Computed values

hafnium oxide (HfO₂) (space group Pca2₁), substitutional F impurity at the O site complexed with a substitutional Ti impurity at the Hf site, charge +2, spin 1/2, on the O site with 3 Hf at a mean 2.10 Å, about C1 symmetry, nucleus: Ti with 6 O at 1.88 to 2.10 Å and 1 F at 2.47 Å, part of the defect, 2.1 Å from the atom with the most spin
functional: DD-PBE0 on HSE06 geometries
remark: the electron may be partly the host's own
Voronoi spin population of the atom: -0.037 electrons

sinoite (disilicon dinitride oxide), substitutional Mn impurity at the Si site, charge -1, spin 2, about C1 symmetry, nucleus: Si with 1 O at 1.64 Å and 3 N at 1.68 to 1.74 Å, 3.0 Å from the atom with the most spin
functional: DD-PBE0 on HSE06 geometries
Voronoi spin population of the atom: 0.009 electrons

α-alumina, interstitial Co, charge +1, spin 1, about S6 symmetry, nucleus: Al with 6 O at 1.84 to 1.97 Å, 3.68 Å from the atom with the most spin, mean of 6 alike
functional: PBEsol on HSE06 geometries
Voronoi spin population of the atom: 0.002 electrons

HfZrO4 (space group Pc), Sc on Hf's site, polar orthorhombic phase, Hf and Zr in alternate (001) planes, charge 0, spin 1/2, about C1 symmetry, nucleus: Hf with 7 O at 2.03 to 2.25 Å, 2.25 Å from the atom with the most spin
functional: PBEsol on HSE06 geometries
remark: a lower, rearranged state exists
Voronoi spin population of the atom: -0.009 electrons

4H-SiC (space group P63mc), Sc on Si's site next to interstitial C, 4H polytype, charge -2, spin 1/2, on the quasi-cubic site of Si, about Cs symmetry, nucleus: Si with 4 C at 1.73 to 1.88 Å, 1.73 Å from the atom with the most spin, mean of 2 alike
functional: hybrid DFT (HSE06)
Voronoi spin population of the atom: 0.025 electrons
net s-electron spin within the atom's projector augmented-wave sphere: -0.001 electrons
p-orbital spin population in the atom's PAW sphere: -0.001 electrons
atomic d spin population ρ_d (PAW sphere): 0.011 electrons

diamond cubic silicon, Bi–vacancy pair, charge +1, spin 1, about Cs symmetry, nucleus: Bi with 3 Si at 2.74 to 2.77 Å, part of the defect, 3.31 Å from the atom with the most spin
functional: hybrid DFT (HSE06)
remark: the ground state is unsure
Voronoi spin population of the atom: 0.042 electrons
net s-electron spin within the atom's projector augmented-wave sphere: 0.052 electrons
p-orbital spin population in the atom's PAW sphere: -0.029 electrons
atomic d spin population ρ_d (PAW sphere): 0.013 electrons

zinc-blende gallium phosphide, antisite Ga on the P sublattice, charge -1, spin 1/2, about Cs symmetry, nucleus: Ga with 1 Ga at 2.36 Å and 3 P at 2.36 to 2.40 Å, 2.36 Å from the atom with the most spin, mean of 2 alike
functional: PBEsol on HSE06 geometries
Voronoi spin population of the atom: 0.034 electrons

monoclinic zirconia, substitutional Cl impurity at the O site complexed with a substitutional Si impurity at the Zr site, charge 0, spin 1/2, on the O site with 3 Zr at a mean 2.09 Å, about C1 symmetry, nucleus: Zr with 7 O at 2.05 to 2.31 Å, 3.3 Å from the atom with the most spin
functional: DD-PBE0 on HSE06 geometries
remark: this charge is never the stable one
Voronoi spin population of the atom: 0.043 electrons